DFT results

With PBEsol, we obtain for In2AlGaS2Te2 (C2, monoclinic) (remark: doubtful: the cell and its end members may not have kept one structure) an energy of mixing from InGaSTe and InAlSTe in the C2 structure of 65.81 meV/atom.